Computed values

We ran mBEEF on Nb3Al2 (P4/mbm, no. 127) (remark: doubtful: it includes the strain energy of another functional's geometry) and found that its E_f is -0.3 eV atom⁻¹.

When the neutral Ga_Br defect (site 1 of 2) in AgGaBr2I2 (P1, no. 1) (relative to the pure elements, supercell of 30 atoms) is calculated with LDA (remark: doubtful: it includes the strain energy of another functional's geometry), the ΔEf is 2.6 eV.

When ordered Hf0.5Ti1.5Mn (P4/mmm, no. 123) is calculated with MACE-MPA-0 (machine-learned potential), the mean atomic volume is 15 A^3/atom.

When TaNb2Al (P4/mmm, no. 123) is calculated with LDA (remark: doubtful), the avg. Fermi velocity vF is 3.400 10⁵ m/s.

When the Sc_Zr defect in Zr2Ir6B (P4/mmm, no. 123) (1 in every 8 substituted) is calculated with r²SCAN-L, the electronic DOS in a window of about ±0.4 eV centered on the Fermi energy is 0.404 states/eV per atom.

We ran HSE on the Mo_Ta defect (site 4 of 5) in Ta5NbC3 (P3m1, no. 156) (1 in every 20 substituted) and found that its electronic DOS in a window of about ±0.4 eV centered on the Fermi energy is 0.233 states/eV per atom.

When the Cr_Sn defect in rocksalt tin selenide (Fm-3m, no. 225) (1 in every 16 substituted) is calculated with MGGAC, the cell spin magnetic moment is 4.019 Bohr magnetons and the largest atomic spin magnetic moment is 3.988 Bohr magnetons.

When the Nb_Mo defect (next to 12 Al) in ordered W0.5Mo1.5CuAl5 (Cmmm, no. 65) (1 in every 6 substituted) is calculated with r²SCAN, the electronic DOS in a window of about ±0.4 eV centered on the Fermi energy is 0.192 states/eV per atom.

We ran HSE on the FeCoPtNi (100) surface (I-4m2, no. 119) (5.5 Å thick layer) (remark: doubtful: the cells may be in different spin or electronic states, so their differences needn't come from the stated change) and found that its net spin moment is 1.7 Bohr magnetons per atom.

We ran r²SCAN+rVV10 on the neutral v_Sc defect (next to 3 In, 2 Sc and 3 Te) in Sc10In3Te3 (P-62m, no. 189) (supercell of 32 atoms) and found that its electronic DOS in a window of about ±0.4 eV centered on the Fermi energy is 0.738 states/eV per atom.

We ran r²SCAN+SOC on the (110) surface of IrPt8 (I4/mmm) (11.7 Å film) and found that its γ_surf is 2.0 J m-2.

When the Al_Sn defect in Mn3SnGe2 (P6/mmm, no. 191) (1 in every 6 substituted) is calculated with GGA-PBEsol, the electronic DOS in a window of about ±0.4 eV centered on the Fermi energy is 0.671 states/eV per atom, the spin polarization around the Fermi energy is -1.46 %, the cell spin magnetic moment is 34.25 Bohr magnetons and the largest atomic spin magnetic moment is 2.097 Bohr magnetons.

When the Si_In defect in Mg4In3 (P63/m, no. 176) (16.7% Si doping) is calculated with r²SCAN, the electronic DOS in a window of about ±0.4 eV centered on the Fermi energy is 0.393 states/eV per atom.

When the Ni_Pd defect (site 2 of 3) in Ba2Pd4SnSb3 (C222, no. 21) (1 in every 12 substituted) is calculated with r²SCAN+rVV10, the ΔE_sub is 0.8 eV.

When a (100) slab of Pd4Au4Ag (slab thickness of about 8 Å, indexed in the ordered cell, Au atoms nearest the surface replaced with Li) is calculated with GGA-PBEsol (remark: doubtful), the electronic DOS in a window of about ±0.2 eV centered on the Fermi energy is 0.644 states/eV per atom.

We ran r²SCAN on the neutral P_i defect in Ca3BPO3 (P63/mmc, no. 194) (supercell of 48 atoms) and found that its largest atomic shift in the host crystal is 1.020 angstrom.